Si(100)-(2×1):H with one H per dimer atom versus amorphous SiO2 with 4.1 OH nm⁻², initial uptake of Si3H8 with no inhibitor, precursor supplied at 10 Pa / transition-state theory on rev-vdW-DF2//r2SCAN+rVV10 (no better than guessing on published processes) (remark: this method missed its lab check on sticking probabilities; first steps on ideal surfaces, not a film's selectivity; one patch of a glass that a learned potential made; the slab has a lower form; this approach missed its lab check on selectivity) / log10 of the ratio of the uptake rate on H-terminated Si to that on SiO2 at 400 °C -5.1 / log10 of the ratio of the uptake rate on H-terminated Si to that on SiO2 at 500 °C -4.2 / log10 of the ratio of the uptake rate on H-terminated Si to that on SiO2 at 600 °C -3.6